DFT results

C3H3N7O3 [P-1, no. 2], -0.8% equibiaxial strain in (100) | CAM-B3LYP | calculated smallest direct gap: 7.494 eV
La2TaNbO8 [C2, no. 5], +1.6% equibiaxial strain in (100) | GW (G0W0 from HSE06) | calculated smallest direct gap: 6.229 eV
CdIn2SiO6 [R3, no. 146], [0001] axis strained uniaxially by +4.5% | HSE06 | calculated smallest direct gap: 2.798 eV
Ag2SnCl6 [R-3, no. 148] | DD-PBE0 | calculated smallest direct gap: 4.076 eV
BaPbAl4Se4Te4 [C222, no. 21] | GW (G0W0 from HSE06) | calculated smallest direct gap: 2.998 eV | median energy of the optical transitions: 5.681 eV
SrSbO3 [C2/m], on the lattice of SrBiO3 | HSE06 | calculated smallest direct gap: 2.662 eV | median energy of the optical transitions: 6.604 eV
Sr3Ge2O7 [I4/mmm, no. 139], [110] axis strained uniaxially by -3% | HSE06 | calculated smallest direct gap: 3.966 eV
BiSH [P3m1] | HSE06+D3(BJ) | calculated smallest direct gap: 1.602 eV
double perovskite Sr2AlTaO6, +2% [110] uniaxial strain, lateral dimensions fixed | HSE06 | calculated smallest direct gap: 4.698 eV | median energy of the optical transitions: 10.46 eV
SrSn5Te6 [C2/m, no. 12] | MVS | calculated smallest direct gap: 0.806 eV
BaAg2SnSe3Te [P1, no. 1], -3% (001) biaxial strain, out-of-plane dimension fixed | HSE06 | calculated smallest direct gap: 1.008 eV | energy relative to the unstrained cell: 11.64 meV/atom | mean in-plane stress, positive in tension: -2.108 GPa
C5FeSe5 [C2/c], -1% biaxial strain in the (100) plane | DD-RSH-CAM | calculated smallest direct gap: 2.917 eV
Bi3SbO2S4 [Cm], at 4.5 GPa | HSE06 | calculated smallest direct gap: 1.720 eV
MgPbMo2O8 [I-4, no. 82] | HSE06 | calculated smallest direct gap: 3.839 eV | hole mass (harmonic mean over directions): 1.766 m_e
C28H24N2O4S4 [P-1, no. 2], P = 2 GPa | rVV10 (remark: doubtful: the cell isn't fully relaxed) | calculated smallest direct gap: 1.060 eV
Na2ZnBr2I2 [P1, no. 1], in the Ag2ZnBr2I2 lattice | MVS | calculated smallest direct gap: 4.522 eV